Within DFT-r2SCAN, rhombohedral Cr2Se3 (R-3) is found to have a real part ε1 of the complex permittivity for 633 nm light of 10 and an imaginary permittivity ε″ at 633 nm of 7.7.
Within DFT-r2SCAN, Sc₂AlSi (No. 38) is found to have a real part ε1 of the complex permittivity for 633 nm light of 2.0 and an imaginary permittivity ε″ at 633 nm of 17.
BaSrPd2In4 (Amm2) was studied in DFT-r2SCAN, where its real part ε1 of the complex permittivity for 633 nm light equals -1.6 and its imaginary permittivity ε″ at 633 nm equals 16.
Within DFT-r2SCAN, Au₆ZnAl₂ (No. 69) is found to have a real part ε1 of the complex permittivity for 633 nm light of -19 and an imaginary permittivity ε″ at 633 nm of 13.
ThNi₂Sn₂ (No. 129) was studied in DFT-r2SCAN, where its real part ε1 of the complex permittivity for 633 nm light equals -0.15 and its imaginary permittivity ε″ at 633 nm equals 16.
Within DFT-r2SCAN, Lu3Pd4 (R-3) is found to have a real part ε1 of the complex permittivity for 633 nm light of -5.4 and an imaginary permittivity ε″ at 633 nm of 9.8.
Within DFT-r2SCAN, La₃ThPa₂N₆ (No. 12) is found to have a real part ε1 of the complex permittivity for 633 nm light of -1.1 and an imaginary permittivity ε″ at 633 nm of 6.6.
Within DFT-r2SCAN, ZrAg₂Zn (No. 99) is found to have a real part ε1 of the complex permittivity for 633 nm light of -9.1 and an imaginary permittivity ε″ at 633 nm of 16.
Within DFT-r2SCAN, MgAuAl₂ (No. 63) is found to have a real part ε1 of the complex permittivity for 633 nm light of 1.2 and an imaginary permittivity ε″ at 633 nm of 26.
HI2 (C2/m) was studied in r2SCAN+rVV10, where its real part ε1 of the complex permittivity for 633 nm light equals 0.50 and its imaginary permittivity ε″ at 633 nm equals 0.91.
Within DFT-r2SCAN, CaRhGa₃ (No. 107) is found to have a real part ε1 of the complex permittivity for 633 nm light of -16 and an imaginary permittivity ε″ at 633 nm of 16.
Within DFT-r2SCAN, CaCu₄Al₆ (No. 187) is found to have a real part ε1 of the complex permittivity for 633 nm light of -9.6 and an imaginary permittivity ε″ at 633 nm of 29.
Within r2SCAN+U, Ba₂NiRuO₆ (No. 225) is found to have a real part ε1 of the complex permittivity for 633 nm light of 10 and an imaginary permittivity ε″ at 633 nm of 5.7.
FePt5Cu2 (I4/mmm) was studied in DFT-r2SCAN, where its real part ε1 of the complex permittivity for 633 nm light equals -12 and its imaginary permittivity ε″ at 633 nm equals 31.
Ag₃In₅ (No. 193) was studied in DFT-r2SCAN, where its real part ε1 of the complex permittivity for 633 nm light equals -33 and its imaginary permittivity ε″ at 633 nm equals 18.
Within DFT-r2SCAN, La2FeN2 (I4/mmm) is found to have a real part ε1 of the complex permittivity for 633 nm light of 4.0 and an imaginary permittivity ε″ at 633 nm of 5.9.
Ca₄PdSn₈ (No. 25) was studied in DFT-r2SCAN, where its real part ε1 of the complex permittivity for 633 nm light equals -11 and its imaginary permittivity ε″ at 633 nm equals 11.
Sr₂AgAuP₂ (No. 187) was studied in DFT-r2SCAN, where its real part ε1 of the complex permittivity for 633 nm light equals 15 and its imaginary permittivity ε″ at 633 nm equals 4.5.
Within DFT-r2SCAN, ordered PdIn₀.₇₅Al₀.₂₅ (No. 146) is found to have a real part ε1 of the complex permittivity for 633 nm light of -4.8 and an imaginary permittivity ε″ at 633 nm of 22.
Within DFT-r2SCAN, ScCoSb (No. 216) is found to have a real part ε1 of the complex permittivity for 633 nm light of 11 and an imaginary permittivity ε″ at 633 nm of 11.
Within DFT-r2SCAN, SrNi4GeP2 (P4/mmm) is found to have a real part ε1 of the complex permittivity for 633 nm light of -7.4 and an imaginary permittivity ε″ at 633 nm of 15.
LaBi2F11 (Ibam) was studied in DFT-r2SCAN, where its real part ε1 of the complex permittivity for 633 nm light equals 1.6 and its imaginary permittivity ε″ at 633 nm equals 0.01.
Tl₆PoO₁₂ (No. 148) was studied in DFT-r2SCAN, where its real part ε1 of the complex permittivity for 633 nm light equals 6.5 and its imaginary permittivity ε″ at 633 nm equals 2.7.
Within DFT-r2SCAN, Mg8IrGe2 (C2/m) is found to have a real part ε1 of the complex permittivity for 633 nm light of 8.0 and an imaginary permittivity ε″ at 633 nm of 31.
Ni₂Si (No. 189) was studied in DFT-r2SCAN, where its real part ε1 of the complex permittivity for 633 nm light equals -2.9 and its imaginary permittivity ε″ at 633 nm equals 21.
Y2Ni (Pnma) was studied in DFT-r2SCAN, where its real part ε1 of the complex permittivity for 633 nm light equals 1.4 and its imaginary permittivity ε″ at 633 nm equals 19.
Within DFT-r2SCAN, Sr₂CoPtN (No. 123) is found to have a real part ε1 of the complex permittivity for 633 nm light of 3.4 and an imaginary permittivity ε″ at 633 nm of 19.
ordered SrIn₀.₇₅Ga₀.₂₅ (No. 25) was studied in DFT-r2SCAN, where its real part ε1 of the complex permittivity for 633 nm light equals -4.8 and its imaginary permittivity ε″ at 633 nm equals 16.
ScNi (No. 221) was studied in DFT-r2SCAN, where its real part ε1 of the complex permittivity for 633 nm light equals -0.97 and its imaginary permittivity ε″ at 633 nm equals 6.5.
Ca₂Zn₂Ga (No. 71) was studied in DFT-r2SCAN, where its real part ε1 of the complex permittivity for 633 nm light equals -12 and its imaginary permittivity ε″ at 633 nm equals 19.
Within r2SCAN+rVV10, C₂₂H₁₆AgN₂O₈S₈ (No. 2) is found to have a real part ε1 of the complex permittivity for 633 nm light of 3.3 and an imaginary permittivity ε″ at 633 nm of 0.08.
Sr₂IrZn₃Sn₄ (No. 115) was studied in DFT-r2SCAN, where its real part ε1 of the complex permittivity for 633 nm light equals -0.89 and its imaginary permittivity ε″ at 633 nm equals 18.